Calculations on *HCOOH → *COOH + *H on CO*-precovered Mo(110), 7.1 CO* nm⁻² (in-plane cell area 1.12 nm²) with harmonic transition-state theory on r2SCAN+rVV10//rev-vdW-DF2 (remark: the same calculation in rev-vdW-DF2 missed its lab check on clean surfaces' barriers; the barrier may be too high, as the path starts above the reactants' lowest state; any barrier to entering the layer is left out) yield a log₁₀ of the reaction probability per gas-surface collision at 300 °C, without blocking by the layer of 0.0.
Calculations on the reaction Ru(acac)2(CO)₂* → Ru(CH₃C(O)CHC(CH₂)O)(acac)(CO)₂* + H* on Ru(0001) precovered with 7.5 O per nm² (1.59 nm² cell, acac: acetylacetonate) with harmonic transition-state theory on optB88-vdW//rev-vdW-DF2 (remark: the same calculation in rev-vdW-DF2 missed its lab check on clean surfaces' barriers; any barrier to entering the layer is left out; may be too fast, as any rise to the separated fragments isn't counted) yield a log₁₀ of the reaction probability per gas-surface collision at 300 °C, without blocking by the layer of 0.0.
With harmonic transition-state theory on RPBE//rev-vdW-DF2, we obtain for the reaction Rh(CH2CHCHCH2)(Cp)* → Rh(CH2CHCCH2)(Cp)* + H* on Rh(111) precovered with 12.7 H per nm² (in-plane cell area 1.57 nm²) (remark: the barrier may be too high, as the path starts above the reactants' lowest state; may be too fast, as any rise to the separated fragments isn't counted) a log₁₀ of the reaction probability per gas-surface collision at 300 °C, without blocking by the layer of -23.0.